{"compound": "Zr2B", "space_group": "C2/m", "method": "r2SCAN meta-GGA", "enthalpy of formation [eV atom⁻¹]": -0.47}
{"compound": "Mn2As3", "space_group": "C2/m", "method": "r2SCAN meta-GGA", "enthalpy of formation [eV atom⁻¹]": -0.29}
{"compound": "RbNb4Br11", "space_group": "Pmma", "method": "r2SCAN+rVV10", "enthalpy of formation [eV atom⁻¹]": -1.22}
{"compound": "Pd2AuSb", "space_group": "P4/mmm", "method": "r2SCAN meta-GGA", "enthalpy of formation [eV atom⁻¹]": -0.23}
{"compound": "trigonal Ba₃CeHf₂O₉", "space_group": "P-3m1", "method": "r2SCAN meta-GGA", "enthalpy of formation [eV atom⁻¹]": -3.56}
{"compound": "orthorhombic BaTaS₃", "space_group": "Pnma", "method": "r2SCAN meta-GGA", "enthalpy of formation [eV atom⁻¹]": -1.69}
{"compound": "orthorhombic Hf₂AsPS₂", "space_group": "Imm2", "method": "r2SCAN meta-GGA", "enthalpy of formation [eV atom⁻¹]": -1.38}
{"compound": "SrWON2", "space_group": "Pmc21", "method": "r2SCAN meta-GGA", "enthalpy of formation [eV atom⁻¹]": -1.57}